Calculated properties

According to transition-state theory on optB88-vdW//r²SCAN+rVV10, (cyclopentadienyl)tris(dimethylamido)hafnium adsorbed on a full inhibitor layer of methanesulfonic acid (bound by MeSO3H + OH* → CH3SO3* + H2O; 3.4 per nm²) on amorphous SiO2 film surface with an areal OH density of 4.1/nm² (cell footprint 1.45 nm²) (remark: not checked against measurements; one patch of a glass that a learned potential made; the slab has a lower form; with estimated vibrations) has a log10 of the rate constant of molecular desorption in s⁻¹ (150 °C) of 8.6, a log10 of the rate constant of molecular desorption in s⁻¹ (250 °C) of 10.7 and a log10 of the rate constant of molecular desorption in s⁻¹ (350 °C) of 12.0.